Computed values

formula & space group & system & method & remark & computed minimum direct band gap [eV] \\
\hline
RbAg2AuS2 & C2/m, no. 12 & - & DD-RSH-CAM+SOC & - & 3.659 \\
In3GaAl3As7 & R3m, no. 160 & cell parameters taken from In3GaAl3Sb7 & PBE0-1/3+SOC & - & 0.479 \\
PbBrI & R-3m & -2% biaxial strain in the (0001) plane & r2SCAN-L & - & 2.434 \\
LiZnPSe4 & I-4, no. 82 & cell parameters taken from LiZnPS4 & HSE06 & - & 2.881 \\
Cs3AuO & Pm-3m, no. 221 & - & B1WC & doubtful & 0.945 \\
K4H3F & I4/mmm, no. 139 & P = 1.5 GPa & HISS & - & 5.350 \\
BaPdSe2O6 & C2/c, no. 15 & - & HSE06 & - & 3.697 \\
Ba2InO3F & P4/nmm, no. 129 & - & HSE06 & - & 4.440 \\
Pb3Mg3Se5Te & P3m1, no. 156 & cell parameters taken from Cd3Mg3Se5Te & r2SCAN & - & 1.359 \\
Ga3B4P7 & I-4m2 & at 1.5 GPa & DD-r2SCANH & - & 1.100 \\
GeTiO4 & Cc, no. 9 & - & HSE06 & - & 6.131 \\
BeCdO2 & I-42d & - & DD-PBE0 & - & 3.308 \\